HSE06+D3 gives SrMg2Br6 (R-3) a calculated bandgap of 5.4 eV. r2SCAN+rVV10 gives MgThF6 (R-3) (spin polarisation off) a compression modulus of 24 GPa. r2SCAN+rVV10 predicts that 2H-tungsten ditelluride (P6_3/mmc) has a volume per atom of 26 Å^3/atom. HSE06 gives CaHfF6 (Cmcm) a calculated min. direct gap of 9.39 eV, a volumetric mass density of 3.21 g/cm^3 and an energy relative to competing phases of 42 meV/atom. r2SCAN gives Fe4Mo2O13 (R-3) a volumetric mass density of 4.20 g/cm^3, an energy relative to competing phases of 61 meV/atom, an E_coh of 5.22 eV atom⁻¹ and a DOS at the Fermi level of 0.10 per eV per atom. r2SCAN gives LaIr3Zn2 (P6/mmm) a heat of formation of -0.5 eV atom⁻¹. r2SCAN gives TiFe2Si2 (Pbcm) a volume per atom of 12 Å^3/atom. r2SCAN predicts that CaCuAs (P6_3/mmc) has a volume per atom of 20 Å^3/atom. r2SCAN gives La5CuGe3 (P6_3/mcm) a magnetization M of 0.2 Bohr magnetons per atom. HSE06 predicts that La2Al3I12Br3 (R32) has a calculated bandgap of 4.3 eV. RPBE against the same mixture gives LiLuGe2O6 (P-31c) (compare: mixture) a RPBE reaction energy for formation from the competing phases of 30 meV/atom. r2SCAN+rVV10 predicts that BiCmCl6 (P-3) has a volumetric mass density of 5.61 g/cm^3, an energy relative to competing phases of 4 meV/atom and an E_coh of 3.74 eV atom⁻¹.